Calculated properties

- amorphous HfO2 with 6.7 F per nm², surface Hf atom (bonded to 7 O, and to F of the adsorbate; 3.7 Å below the adsorbate-free surface's top heavy atom) beside intact adsorbed ClF3, coverage 0.84 per nm²: PBEsol ΔSCF on r2SCAN+rVV10 geometries (remark: its lab check passed, but had no case like this; one small patch, and a learned potential made the glass; the surface is metastable, as it has a lower form; partly dissociated, with a bond stretched by over 18%; its calibration, in a metal, may not carry over; at best metastable, as a reacted form is lower; less sure for a transition metal in a compound) binding energy Eb of the hafnium 4f7/2 level with respect to the vacuum level of the surface without adsorbates (calibrated to one measured line) 22.12 eV